Within HSEsol, CdZn2Te3 (space group Cc) is found to have a calculated least direct gap of 1.94 eV, a calculated band gap with spin-orbit coupling of 1.63 eV, a density of 5.81 g/cm³ and an energy above competing phases of 5 meV/atom.

Within r2SCANh, GaZn2O2N (space group Cmc2_1, #36) is found to have a calculated least direct gap of 2.19 eV, a density of 5.89 g/cm³ and an energy above competing phases of 5 meV/atom.

Within HSE06 hybrid DFT, CsK2Ag3As2 (space group R-3m) is found to have a calculated least direct gap of 1.55 eV.

Ru2Si3 (space group Pbcn, #60) was studied in HSE06 hybrid DFT, where its calculated least direct gap equals 1.09 eV and its calculated band gap with spin-orbit coupling equals 1.08 eV. Measurements on Ru2Si3 (Pbcn) find a band gap of 0.7 eV (orthorhombic, resistivity vs temperature) and a band gap of 0.7 eV (orthorhombic, bulk sample, from intrinsic conduction, high-temperature resistivity).